Simulation summary

Formula & Space group & Functional & Remark & Result \\
\hline
LuFeC$_{2}$ & Amm2, #38 & r²SCAN & - & calculated band gap E$_{g}$ 0.0 eV \\
Ba4Mg & C2/m & r2SCAN+rVV10 & the magnetic order is undecided & magnetic moment 0.1 μB/atom \\